With r²SCAN on r²SCAN+rVV10 geometries, we obtain for a Ti atom (bonded to 4 O, and to N of the surface) of intact adsorbed Ti(OiPr)4 on bare β-Si3N4(0001) (coverage 0.67 per nm²) (remark: the surface is metastable, as it has a lower form; less sure, as electrons probably drifted into a level that the hole pulls down) a q_Bader(Ti) with the core hole (hole charge included) of 1.95 e and a number of electrons gained by the adsorbate on core-hole formation from Bader analysis, which overestimates the charge transfer of 0.63.
With DFT (r2SCAN), we obtain for interstitially incorporated Ti in amorphous Al3O3N (q = +2, average of the lowest-energy sites of the cells) (remark: a learned potential made the glass) a net Bader charge of Ti of 1.46 e and a spin moment of the whole cell (N↑ − N↓) of 1 Bohr magnetons.
With r²SCAN on r²SCAN+rVV10 geometries, we obtain for a surface Ti atom (bonded to 5 O, and to I of the adsorbate; 1.5 Å below the adsorbate-free surface's top heavy atom) beside reacted SiH2I2 (split into H2ISi (on O) and I (on Ti)) on OH-terminated anatase TiO2(001) (4.7 terminal OH nm⁻²) (0.78 nm⁻² coverage) (remark: the real surface's full reconstruction is left out; other products may be lower) a Q_Bader of Ti (ground state) of 2.25 e and a q_Bader(Ti) with the core hole (hole charge included) of 2.00 e.
With DFT (r2SCAN), we obtain for Ti migration by the vacancy mechanism in NbN (space group P-6m2) (on Nb's site, paired with a vacancy of Nb) a QTAIM charge of Ti in the ground-state configuration of 1.67 e, a magnetic moment of the titanium atom in the minimum-energy configuration of 0 Bohr magnetons, a ΔV_rel (ground state) of -6.9 Å^3 and a closest Ti-N contact in the lowest-energy structure of 2.18 angstrom.
Calculations on a Ti atom (bonded to 1 C at 1.95 Å and 5 N at 2.08 to 2.21 Å; bonded to the added C; in the electrode's outer plane) at interstitial C (2.1 Å into the monoclinic HfO2(010) from the electrode's outer plane) in a stack of TiN(001)/m-HfO2(010)/TiN(001) stack with DFT (r2SCAN) (remark: one small model of the interface; the stack has a lower, rebuilt form; includes a wider rearrangement of the stack; atoms move off their sites) yield a topological (Bader) charge of Ti in the ground state of 1.90 e.
Calculations on a surface Ti atom (bonded to 5 N, and to Br of the adsorbate; level with the adsorbate-free surface's top heavy atom; one of 4 alike) beside intact adsorbed TiBr4 on bare TiN(100) (coverage 0.86 per nm²) with r²SCAN on r²SCAN+rVV10 geometries yield a Q_Bader of Ti (ground state) of 1.80 e and a q_Bader(Ti) with the core hole (hole charge included) of 1.43 e.
With r²SCAN on r²SCAN+rVV10 geometries, we obtain for a surface Ti atom (bonded to 7 Si, and to O of the adsorbate; 0.1 Å above the adsorbate-free surface's top heavy atom) beside intact adsorbed SiMe3(OMe) on bare C54-TiSi2(001) (coverage 0.64 per nm²) (remark: the thin slab distorts; the surface is metastable, as it has a lower form; at best metastable, as a reacted form is lower; a bond of the surface opens) a Q_Bader of Ti (ground state) of 1.33 e and a q_Bader(Ti) with the core hole (hole charge included) of 0.94 e.
With DFT (r2SCAN), we obtain for one extra Ti atom in 7% F fluorosilicate glass (SiOF) (q = 0, average of the lowest-energy sites of the cells) (remark: the glass is a bond-switching model) a net Bader charge of Ti of 1.46 e and a spin moment of the whole cell (N↑ − N↓) of 2 Bohr magnetons.